Calculated properties

At the level of a mean-field microkinetic model on RPBE//rev-vdW-DF2 (worse than guessing on published processes), thermal ALD of TiSi2 on Si/Ti-terminated C54-TiSi2(131) (axes a < b < c) from Ti(N(CH3)2)4, then SiHCl3, then H2 (doses: 10 Pa for 2 s then 100 Pa for 10 s then 100 Pa for 10 s, with 5 s purges) (remark: this model missed its lab check; the model has no sink for the precursor's carbon, so any that stays limits growth; some by-products' volatility is assumed; saturation is unsure, as dense layers rebuild the surface; no growth of TiSi2; that may be false, as this functional puts deposition too far uphill) shows a net Si growth per cycle (400 °C) of -0.023 atoms/nm² and a net Ti growth per cycle (400 °C) of -0.012 atoms/nm².